With MACE-MPA-0 (machine-learned potential), we obtain for ordered Cd$_{0.25}$Hg$_{0.75}$Se$_{0.25}$Te$_{0.75}$ (No. 25) an enthalpy of formation of -0.28 eV atom⁻¹.

With DFT-PBEsol, we obtain for Ca$_{3}$BN$_{3}$ (No. 123) an enthalpy of formation of -1.19 eV atom⁻¹.

With DFT-PBE, we obtain for TlAu$_{3}$NI (No. 156) (remark: doubtful: it includes the strain energy of another functional's geometry) an enthalpy of formation of 0.44 eV atom⁻¹.

Calculations on Pb$_{4}$SnSe$_{5}$ (No. 139) with DFT-PBEsol yield an enthalpy of formation of -0.52 eV atom⁻¹.

With DFT-PBE, we obtain for Er$_{7}$DyFeTl$_{3}$ (No. 186) an enthalpy of formation of -0.25 eV atom⁻¹.

Calculations on ZrW$_{2}$MoSe$_{8}$ (No. 187) with PBE+D3(BJ) yield an enthalpy of formation of -0.69 eV atom⁻¹.

With PET-OMat-S (machine-learned potential), we obtain for K2AuFeH6 (P4/mmm) an enthalpy of formation of -0.05 eV atom⁻¹.

With rev-vdW-DF2, we obtain for TaNbCN (No. 174) (remark: doubtful: it includes the strain energy of another functional's geometry) an enthalpy of formation of -0.80 eV atom⁻¹.